| crystal | space group | theory | resistivity–mean free path product along the worst axis [×10⁻¹⁶ Ω m²] | spin polarisation of the current [%] |
|---|---|---|---|---|
| Co₅NiAl₆ | Cmmm | r²SCAN | 37.2 | 15 |